DFT results

When the (010) face of Sr4Cu2Al3 [C2/m] (4.0 Å film) is calculated with DFT-HSE06, the workfunction is 2.39 eV.

When the (100) surface of Pd2Au2Ag3 [C2/m] (8.8 Å film) is calculated with r²SCAN+SOC (remark: doubtful), the workfunction is 4.48 eV.